DFT results

compound; space group; functional; result
RbAu2In2; C2/m, #12; r²SCAN; "⟨q_Bader⟩(Rb) 0.75 e; ⟨q_Bader⟩(Au) -0.76 e; ⟨q_Bader⟩(In) 0.39 e"
SrLa4Bi5; Immm, #71; r2SCAN+rVV10; "⟨q_Bader⟩(Sr) 1.38 e; ⟨q_Bader⟩(La) 1.55 e; ⟨q_Bader⟩(Bi) -1.51 e"
HoPtAl; Pnma, #62; r²SCAN; "⟨q_Bader⟩(Ho) 1.60 e; ⟨q_Bader⟩(Pt) -3.14 e; ⟨q_Bader⟩(Al) 1.53 e"
La4Si3; I-43d, #220; r²SCAN; "⟨q_Bader⟩(La) 1.40 e; ⟨q_Bader⟩(Si) -1.86 e"
CaLa8Co4; C2/m, #12; r²SCAN; "⟨q_Bader⟩(Ca) 0.04 e; ⟨q_Bader⟩(La) 0.79 e; ⟨q_Bader⟩(Co) -1.59 e"
MnNi8Al2; C2/m, #12; r²SCAN; "⟨q_Bader⟩(Mn) 0.69 e; ⟨q_Bader⟩(Ni) -0.58 e; ⟨q_Bader⟩(Al) 1.96 e"
La3Rh2Pt7; R-3m, #166; r²SCAN; "⟨q_Bader⟩(La) 1.61 e; ⟨q_Bader⟩(Rh) -0.16 e; ⟨q_Bader⟩(Pt) -0.64 e"
Y2Sc3Sb2; C2/m; r2SCAN+rVV10; "⟨q_Bader⟩(Y) 1.26 e; ⟨q_Bader⟩(Sc) 0.68 e; ⟨q_Bader⟩(Sb) -2.29 e"
Ti7P4; C2/m, #12; r²SCAN; "⟨q_Bader⟩(Ti) 1.12 e; ⟨q_Bader⟩(P) -1.97 e"
MgGaF5; P212121, #19; r²SCAN; "⟨q_Bader⟩(Mg) 1.80 e; ⟨q_Bader⟩(Ga) 2.22 e; ⟨q_Bader⟩(F) -0.80 e"
MoFe2GaN; P4/mmm; r²SCAN; "⟨q_Bader⟩(Mo) 0.71 e; ⟨q_Bader⟩(Fe) 0.49 e; ⟨q_Bader⟩(Ga) -0.14 e; ⟨q_Bader⟩(N) -1.55 e"
Pt12Al3Sb; P4/mmm, #123; r²SCAN; "⟨q_Bader⟩(Pt) -0.63 e; ⟨q_Bader⟩(Al) 2.16 e; ⟨q_Bader⟩(Sb) 1.07 e"